First-principles data

Na₂Bi₂PaSe₆ in C2/m
functional: r²SCAN+rVV10
depth of the other spin channel's band edge below the valence band maximum: 1.38 eV
energy of the other spin channel's band edge above the conduction band minimum: 0.02 eV

CaNiIO₆ in P312
functional: DFT (r2SCAN)
depth of the other spin channel's band edge below the valence band maximum: 0.77 eV
energy of the other spin channel's band edge above the conduction band minimum: 1.00 eV

K2Cu(SO4)Cl2 in Pnma
functional: r²SCAN+U
depth of the other spin channel's band edge below the valence band maximum: 0.20 eV
energy of the other spin channel's band edge above the conduction band minimum: 3.44 eV

MgNbMoO₆ in P4₂nm
functional: r²SCAN+U
depth of the other spin channel's band edge below the valence band maximum: 0.82 eV
energy of the other spin channel's band edge above the conduction band minimum: 0.45 eV

YCr(BO₃)₂ in R3̄
functional: r²SCAN+U
depth of the other spin channel's band edge below the valence band maximum: 1.01 eV
energy of the other spin channel's band edge above the conduction band minimum: 0.90 eV

C₁₈H₈Cl₂CuI₂N₂O₂ in P2₁/c
functional: r²SCAN+rVV10
depth of the other spin channel's band edge below the valence band maximum: 0.05 eV
energy of the other spin channel's band edge above the conduction band minimum: 0.14 eV

double perovskite Ca₂CoReO₆
functional: r²SCAN+U
depth of the other spin channel's band edge below the valence band maximum: 1.66 eV
energy of the other spin channel's band edge above the conduction band minimum: 0.46 eV

Cs₃AcU₂Se₆ in C2/m
functional: r²SCAN+rVV10
depth of the other spin channel's band edge below the valence band maximum: 2.29 eV
energy of the other spin channel's band edge above the conduction band minimum: 0.24 eV

CrRuF₆ in R3̄
functional: r²SCAN+U
depth of the other spin channel's band edge below the valence band maximum: 0.45 eV
energy of the other spin channel's band edge above the conduction band minimum: 0.97 eV

KNiRhBr₆ in P312
functional: r²SCAN+U+rVV10
depth of the other spin channel's band edge below the valence band maximum: 0.01 eV
energy of the other spin channel's band edge above the conduction band minimum: 0.03 eV

Y₅Re₂O₁₂ in C2/m
functional: DFT (r2SCAN)
depth of the other spin channel's band edge below the valence band maximum: 0.30 eV
energy of the other spin channel's band edge above the conduction band minimum: 0.20 eV

CsO₂ in C2/m
functional: DFT (r2SCAN)
depth of the other spin channel's band edge below the valence band maximum: 0.57 eV
energy of the other spin channel's band edge above the conduction band minimum: 3.40 eV

BaPuV₂O₈ in C2/m
functional: r²SCAN+U
depth of the other spin channel's band edge below the valence band maximum: 0.76 eV
energy of the other spin channel's band edge above the conduction band minimum: 0.91 eV

CaTaWO₆ in P4₂nm
functional: r²SCAN+U
depth of the other spin channel's band edge below the valence band maximum: 1.33 eV
energy of the other spin channel's band edge above the conduction band minimum: 0.37 eV

Cs₂AcPu₃O₁₂ in C2/m
functional: r²SCAN+U
depth of the other spin channel's band edge below the valence band maximum: 0.57 eV
energy of the other spin channel's band edge above the conduction band minimum: 0.23 eV

Ni₃Sn₂V(PO₄)₆ in R3
functional: r²SCAN+U
depth of the other spin channel's band edge below the valence band maximum: 0.13 eV
energy of the other spin channel's band edge above the conduction band minimum: 0.84 eV

Ca2WMoO6 in C2/m
functional: r²SCAN+U
depth of the other spin channel's band edge below the valence band maximum: 0.56 eV
energy of the other spin channel's band edge above the conduction band minimum: 0.68 eV

AlCr₂VO₆ in R3
functional: r²SCAN+U
depth of the other spin channel's band edge below the valence band maximum: 1.07 eV
energy of the other spin channel's band edge above the conduction band minimum: 0.73 eV

CsCoPO₄ in P2₁/c
functional: r²SCAN+U
depth of the other spin channel's band edge below the valence band maximum: 0.03 eV
energy of the other spin channel's band edge above the conduction band minimum: 0.06 eV

C₄H₁₂Cu₃N₂₀ in P1̄
functional: r²SCAN+rVV10
depth of the other spin channel's band edge below the valence band maximum: 0.01 eV
energy of the other spin channel's band edge above the conduction band minimum: 2.48 eV

PbUBr₆ in C2/c
functional: r²SCAN+rVV10
depth of the other spin channel's band edge below the valence band maximum: 1.10 eV
energy of the other spin channel's band edge above the conduction band minimum: 0.86 eV

MnO2 in R-3m
functional: r²SCAN+U+rVV10
depth of the other spin channel's band edge below the valence band maximum: 0.17 eV
energy of the other spin channel's band edge above the conduction band minimum: 0.63 eV

Cs₂CrCl₄F₂ in C2/m
functional: r²SCAN+U+rVV10
depth of the other spin channel's band edge below the valence band maximum: 0.02 eV
energy of the other spin channel's band edge above the conduction band minimum: 1.71 eV

MnF₃ in C2/c
functional: r²SCAN+U
depth of the other spin channel's band edge below the valence band maximum: 2.56 eV
energy of the other spin channel's band edge above the conduction band minimum: 2.69 eV

MnAmSbO₆ in P3̄1c
functional: r²SCAN+U
depth of the other spin channel's band edge below the valence band maximum: 2.24 eV
energy of the other spin channel's band edge above the conduction band minimum: 1.22 eV

TlEuBr₃ in Cmcm
functional: r²SCAN+rVV10
depth of the other spin channel's band edge below the valence band maximum: 3.15 eV
energy of the other spin channel's band edge above the conduction band minimum: 0.20 eV

akatoreite (Mn₉Al₂Si₈O₂₄(OH)₈)
functional: r²SCAN+U
depth of the other spin channel's band edge below the valence band maximum: 0.13 eV
energy of the other spin channel's band edge above the conduction band minimum: 0.03 eV

CsCrV₂O₇ in P2/c
functional: r²SCAN+U
depth of the other spin channel's band edge below the valence band maximum: 1.08 eV
energy of the other spin channel's band edge above the conduction band minimum: 0.00 eV

Ca2CuF6 in P42/mnm
functional: r²SCAN+U
depth of the other spin channel's band edge below the valence band maximum: 0.54 eV
energy of the other spin channel's band edge above the conduction band minimum: 2.87 eV

BaPuCl₆ in R3̄
functional: r²SCAN+U
depth of the other spin channel's band edge below the valence band maximum: 0.32 eV
energy of the other spin channel's band edge above the conduction band minimum: 1.06 eV

FrMn(HSO₄)(SO₄)·2H₂O in P1
functional: r²SCAN+U
depth of the other spin channel's band edge below the valence band maximum: 1.26 eV
energy of the other spin channel's band edge above the conduction band minimum: 0.17 eV

RbMo(SO₄)₂ in P3̄
functional: r²SCAN+U
depth of the other spin channel's band edge below the valence band maximum: 1.40 eV
energy of the other spin channel's band edge above the conduction band minimum: 0.17 eV